Simulation summary

At the r2SCAN+rVV10 level, P(OEt)3 adsorbed on hydroxylated α-Al2O3(0001), with 15.3 bridging OH per nm² (coverage 0.73 per nm², intact) shows a d_min(H···O) for O-H···O hydrogen bonds donated by the surface of 1.89 Å, a maximum change in P–O bond length upon adsorption of 0.022 Å and a maximum change in C–O bond length upon adsorption of 0.015 Å.
According to HSE, Al6Fe (Cmcm) (r2SCAN structure, axes b < a < c) has a G/A (ballistic) across (001) of 0.379 ×10¹⁵ S/m², a G/A (ballistic) across (100) of 0.171 ×10¹⁵ S/m², a G/A (ballistic) across (010) of 0.425 ×10¹⁵ S/m², a G/A (ballistic) across (110) of 0.344 ×10¹⁵ S/m², a G/A (ballistic) across (101) of 0.292 ×10¹⁵ S/m² and a G/A (ballistic) across (011) of 0.417 ×10¹⁵ S/m².
According to r²SCAN, cleavage on the (100) plane of NbC (Fm-3m) (cut between atomic planes 2.24 Å apart, with Nb and C outermost on both sides) has a cleavage stress σ at an opening of 0.15 Å (unrelaxed) of 22.2 GPa, a cleavage stress σ at an opening of 0.3 Å (unrelaxed) of 31.1 GPa, a cleavage stress σ at an opening of 0.4 Å (unrelaxed) of 32.2 GPa, a cleavage stress σ at an opening of 0.45 Å (unrelaxed) of 32.0 GPa, a cleavage stress σ at an opening of 0.6 Å (unrelaxed) of 29.7 GPa and a cleavage stress σ at an opening of 0.8 Å (unrelaxed) of 24.2 GPa.
According to r2SCAN ΔSCF on r2SCAN+rVV10 geometries, a V atom (in Cl2OV; bonded to O and 2 Cl, and to O of the surface) of the adsorbed product of the step O-H* + VOCl3 → O-VOCl2* + HCl on α-cristobalite SiO2(101) with 4.9 Q³ silanols/nm² (coverage 0.61 per nm²) (remark: not checked against measurements; the product may have lower forms; less sure, as electrons probably drifted into a level that the hole pulls down; less sure for a transition metal in a compound) has a V 2p3/2 core-level shift relative to V bonded to O and 3 Cl in gas-phase VOCl3 of -0.65 eV and a final-state (screening) part of the V 2p3/2 shift (relative to V bonded to O and 3 Cl in gaseous VOCl3) of -0.83 eV.
According to ωB97M-V//PBE0-D3(BJ), the gas-phase reaction Hf(NEtMe)(OMe)3 → Hf(NEtMe)(OMe)2 + OMe (remark: not checked against measurements) has a BDE at 298 K of 484.6 kJ mol⁻¹, a Gibbs free energy of reaction at 298 K and 1 bar of 436 kJ mol⁻¹, a Gibbs free energy of reaction at 500 K and 1 bar of 399 kJ mol⁻¹ and a Gibbs free energy of reaction at 700 K and 1 bar of 362 kJ mol⁻¹.
At the ωB97M-V//ωB97X-D3(BJ) level, the gas-phase dissociation GeMe3(OCH2CF3) → GeMe2(OCH2CF3) + CH3 (remark: not checked against measurements) shows a bond cleavage energy at 0 K of 3.44 eV.
According to HSE06 on r2SCAN+rVV10 geometries, the 180° domain wall on (21-30) in wurtzite BN (an IDB* with a kink every 2½ cells, whose step moves those kinks, at +4% biaxial strain across the polar axis) (remark: not checked against measurements; small changes of the gap are unreliable) has a calculated band gap (of a single domain, on the supercell's k-mesh) of 6.76 eV, a calculated band gap (with the walls, on the supercell's k-mesh) of 6.78 eV, a valence-band offset relative to a single domain of -0.01 eV and a conduction band edge energy referenced to the single-domain conduction band edge of 0.01 eV.
According to r²SCAN, the (111) surface of purple plague (Fm-3m) (fluorite-type structure, 17.3 Å slab, relaxed in the 1×1 cell, cut between atomic planes 1.73 Å apart, with Al outermost on both sides, for the Al atom 1.55 Å below the outermost atom) has an outward relaxation relative to the bulk-terminated position of 0.02 Å, an in-plane displacement from the bulk position of 0.00 Å, a q_Bader of 1.81 e and a closest Al-Au contact of 2.599 Å.